Computed values

Within HISS, interstitial H in amorphous In-W oxide (In:W = 5:1) (165-atom sample no. 1, Fermi level at the conduction band minimum, against ½H2) (remark: a learned potential made the glass; not checked against measurements) is found to have a minimum formation energy among the sites for charge +1 of -0.74 eV and a lowest formation energy over sites at charge -1, considering only hydride configurations at -1 of 0.00 eV.
adsorbed B atom on B-precovered Mo(110), precoverage 24.0 × 10¹⁴ cm⁻² (surface cell area 1.75 nm²) was studied in rev-vdW-DF2 (remark: this method missed its lab check on clean surfaces; the search may have missed a lower arrangement of the layer), where its ΔEf [BH3(g)/H2(g) reference] equals -2.02 eV.